First-principles data

PBE gives Sc8AlInN10 (P4/m) (remark: doubtful: it includes the strain energy of another functional's geometry) an enthalpy of mixing ΔH_mix from the I4/m end members Sc4InN5 and Sc4AlN5 of 10.58 meV/atom.